DFT results

Within DSH, an As atom occupying a Ga lattice site in chalcopyrite copper gallium telluride (doped with 10% arsenic) (remark: doubtful: the k-points may have missed a band edge, or a crossing of bands) is found to have a calculated maximum gap around the Fermi energy of 1.718 eV and a calculated E_gap (HOMO-LUMO) of 1.718 eV. As measured, undoped CuGaTe2 (chalcopyrite, I-42d) has a band gap of 1.23 eV.

Within PET-OMAD-S (machine-learned potential), the neutral Ag vacancy (next to 10 Ag and 2 Sn) in Ag7Sn (Fm-3m) (silver-rich, 32 atoms/cell) is found to have a defect formation enthalpy ΔH_f of 0.70 eV.

Within MS1, a 2D form of Bi3SbGa2Te9 (Cm) (1L) (remark: doubtful) is found to have an ionisation energy of 4.98 eV.

A neutral native In interstitial in InYAl2N4 (P3m1) (biaxially strained by +3% in the (0001) plane (ordered-cell indices), supercell of 32 atoms, chemical potentials of the pure elements) was studied in LDA (remark: doubtful: it includes the strain energy of another functional's geometry), where its defect formation enthalpy ΔH_f equals 3.95 eV.

A Mo atom occupying a Sb lattice site in double perovskite Ba2YSbO6 (1 in every 4 substituted) was studied in rMS-RPBEl (remark: doubtful: it includes the strain energy of another functional's geometry), where its energy of substitution equals -0.73 eV.

Y4RuIr2 (R-3m) was studied in BLYP, where its DOS near E_F (about ±0.2 eV) equals 0.481 states/eV per atom.

Within PBEsol+DMFT, Y2CoAg (P4/mmm) is found to have a largest persistent d-electron local moment in the paramagnet of 0.496 Bohr magnetons, a max. instantaneous d moment of 1.504 Bohr magnetons and an effective mass enhancement of 1.587.

An Au atom occupying a Pt lattice site (11-fold site) in Pt2Ge (P31m) (1 in every 18 substituted) was studied in r²SCAN+rVV10, where its energy of substitution equals 0.46 eV.

A (101) thin film of Mg5Y (~13 Å thick ({301} of the parent tetragonal lattice), outermost Mg replaced by Ag) was studied in MGGAC, where its DOS near E_F (about ±0.2 eV) equals 0.563 states/eV per atom.

Within HSE06, TbIr2B2 (Fddd) is found to have a calculated energy gap of 0.00 eV.

Si35C33O2 (P1) (middle dopant pair) was studied in OFR2 (remark: doubtful: it includes the strain energy of another functional's geometry), where its pair binding energy (negative = bound) equals 0.072 eV.

Within r²SCAN, B substituting for O in MgO2 (Pa-3) (6.25% B) is found to have a lattice parameter a of 4.892 Å, an average distance from the dopant site to its nearest neighbor of 1.261 Å and a volume change per atom of 3.628 %.